First-principles data

Within HISS, a near-interface O vacancy with incorporated NH in model 2 of the a-SiO2/a-InGaZnO4 stack (3.2 Å into the amorphous InGaZnO4 from interface 1) (remark: one site in one model; the passivant doesn't stay bonded at the defect; includes a wider rearrangement of the stack; the same calculation in HSE06 missed its lab check) is found to have a transition level above valence band of amorphous InGaZnO4 (+2/0) of 1.50 eV.